Computed values

With PET-MAD-S 1.6 (machine-learned potential), we obtain for Sn2Ca2SrBa (space group Pmn21, no. 31) a formation energy per atom of -0.82 eV/atom.
Calculations on CuPtMg2 (space group P4/mmm, no. 123) with r2SCAN+SOC yield a formation energy per atom of -0.47 eV/atom.
Calculations on Sn2InSb (space group R3m, no. 160) with HSE06 yield a formation energy per atom of 0.13 eV/atom.
With r2SCAN+SOC, we obtain for Zn2HgPI3 (space group Pm) a formation energy per atom of -0.57 eV/atom.
With r²SCAN, we obtain for Ga4PBi2Sb (space group R3m, no. 160) a formation energy per atom of -0.11 eV/atom.
With PET-OMAD-S+D3(BJ) (machine-learned potential), we obtain for InCuGeS4 (space group I-4, no. 82) a formation energy per atom of -0.52 eV/atom.
With LDA, we obtain for Sn3GeSi10 (space group R3m, no. 160) (remark: doubtful: it includes the strain energy of another functional's geometry) a formation energy per atom of 0.11 eV/atom.
With LDA, we obtain for Sn2CaO5 (space group Cmcm, no. 63) (remark: doubtful: it includes the strain energy of another functional's geometry) a formation energy per atom of -2.17 eV/atom.